zinc and niobium co-doped zinc blende GaN, 8.33 at.% Zn and 4.17 at.% Nb on the cation sublattice, fully relaxed Ga42Zn4Nb2N48 supercell, one special quasi-random structure; HSE06 on r²SCAN+rVV10 geometries (remark: not checked against measurements); energy relative to the wurtzite phase: 54.9 meV per formula unit
amorphous In-Ga-Zn oxide (In:Ga:Zn = 1:3:6), Zn atom (bonded to 4 O; 3.77 Å from the defect) at an O vacancy holding one H (charge +1; as H on metal; the missing O was bonded to 2 Ga and 2 Zn; nearest metals Ga at 1.8 Å, Ga at 2.3 Å, Zn at 2.3 Å, Zn at 2.5 Å and Zn at 3.2 Å); r2SCAN meta-GGA (remark: such values missed their lab check; a learned potential made the glass); QCC C_Q for Zn-67: 22.5 MHz; electric field gradient asymmetry parameter: 0.89
CH3C(CH)O on the Ni/Si-terminated (111) surface of NiSi; optB88-vdW//rev-vdW-DF2 (remark: the same calculation in rev-vdW-DF2 missed its lab check); energy of formation from CH4(g), H2O(g) and H2(g): 1.53 eV
Rh in Fm-3m, no. 225, N_i; PBEsol + defect scattering theory; dρ_0/dc (c → 0): 2.24 μΩ cm per at.%